Calculated properties

Formula	Space group	System	Theory	Remark	Result
mono-H-terminated Si(100)-(2×1) (one H bonded to each dimer atom)	-	etch step (*Ge)2(*GeH)SiF + HF(g) → (*Ge)(*GeH)SiF2 + *GeH (HF breaking the Si-Ge back bond; Ge in place of three of the site's Si neighbours), 1.18 nm² supercell	r2SCAN+rVV10	not checked against measurements	adsorption energy before reaction (negative if bound) -0.37 eV; reaction energy relative to the separated reactants -0.76 eV
amorphous InGaZnO4	-	Ga atom (bonded to 4 O at 1.84 to 1.92 Å), pristine, quenched model 8	HSE06 on r2SCAN geometries	such values missed their lab check; a learned potential made the glass	gallium-71 quadrupolar coupling C_Q 21.0 MHz
aluminum (Al)	Fm-3m, cubic	cleavage along a (111) plane doped with Mn at Al sites, 1 Mn per 4 primitive in-plane unit cells (planar density 3.63 × 10¹⁴ cm⁻²), electrically neutral cell, fracture plane between layers initially 2.30 Å apart	DFT (r2SCAN)	-	max. atomic magnetic moment (rigid opening displacement δ = 0.25 Å) 3.47 μ_B; max. atomic magnetic moment (rigid opening displacement δ = 0.45 Å) 3.53 μ_B; max. atomic magnetic moment (rigid opening displacement δ = 0.51 Å) 3.55 μ_B; max. atomic magnetic moment (rigid opening displacement δ = 0.65 Å) 3.57 μ_B; max. atomic magnetic moment (rigid opening displacement δ = 0.9 Å) 3.60 μ_B; max. atomic magnetic moment (rigid opening displacement δ = 1.4 Å) 3.62 μ_B
the reaction CH2CHO* → CHCHO* + H* on Cu(111)	-	-	r2SCAN+rVV10//rev-vdW-DF2	the same calculation in rev-vdW-DF2 missed its lab check	barrier height from the adsorbed reactant to the transition state 1.07 eV
the reaction Ni(tmeda)Cl2* + SiI3* → Ni(tmeda)Cl* + SiClI3* on Ni/Si-terminated NiSi(111)	-	tmeda: tetramethylethylenediamine	rev-vdW-DF2	this method puts whole depositions too far uphill	ΔE_rxn (species adsorbed separately) -0.35 eV
α-Al2O3	R-3c	Br on O's site, charge +1	DFT (r2SCAN)	-	mean Bader charge per atom for 2 Al atoms lying 2.2 Å from the defect center 2.48 e; mean Bader charge per atom for 2 Al atoms lying 2.3 Å from the defect center 2.49 e; mean Bader charge per atom for 6 O atoms lying 2.7 Å from the defect center -1.67 e; mean Bader charge per atom for 4 O atoms lying 2.8 Å from the defect center -1.67 e; Bader charge on a single O atom at 2.9 Å from the defect centre -1.67 e; mean Bader charge per atom for 2 O atoms lying 3.9 Å from the defect center -1.67 e
the gas-phase dissociation ReO3(OH) → ReO2(OH) + O	-	-	ωB97M-V//ωB97X-D3(BJ)	not checked against measurements	bond strength (BDE, 0 K) 5.63 eV
two-atom system of uncharged Kr and Xe in free space	-	lowest electronic state found, interaction energy divided by the bare nuclear Coulomb repulsion	scalar-relativistic r2SCAN	this method missed its lab check on noble gases' repulsion below 80 eV	φ(r = 0.3 Å) 0.121; φ(r = 0.35 Å) 0.0965; φ(r = 0.4 Å) 0.0761; φ(r = 0.45 Å) 0.0608; φ(r = 0.5 Å) 0.0498; φ(r = 0.6 Å) 0.0348